{"compound": "1T-ZrSe2", "space_group": "P-3m1", "method": "r2SCAN+D4", "ΔH_f [eV/atom]": -1.6}
{"compound": "As2Hg", "space_group": "P-3m1", "method": "r2SCAN+D4", "ΔH_f [eV/atom]": 0.0}